We ran r²SCAN on oxygen vacancy in TaN(001)/a-Al2O3/TaN(001) stack (+4.8 O/nm²) (7.8 Å from the electrode's outer plane at interface 2, in the amorphous Al2O3, at a site bonded to 3 Al, 8.0×10¹³ per cm²) (remark: one site in one model) and found that its charge state at the electrode's Fermi level is 0.00 e, its number of Bader electrons that the electrode gains from the defect is -0.01 and its shortest distance across the vacancy, Al-Al is 2.82 Å.
We ran r2SCAN+rVV10 on HfCl4 adsorbed on a full inhibitor layer of butanethiol (bound by BuSH → C4H9S* + H*; 2.5 per nm²) on bare TiC(100) (1.21 nm² cell) (remark: not checked against measurements) and found that its molecular adsorption energy (negative if bound) is -2.56 eV.